At the HSE level, Hf8Ru3Pd in P4/mmm shows an electronic density of states near the Fermi level (within about 0.4 eV) of 0.673 states/eV per atom.
According to GGA-PBEsol, Cu6Fe2SnS8 in P-4m2, no. 115 (remark: not the ground state) has an electronic density of states near the Fermi level (within about 0.4 eV) of 0.460 states/eV per atom, a near-E_F spin polarization of 21.67 % and a largest atomic spin magnetic moment of 2.169 μ_B.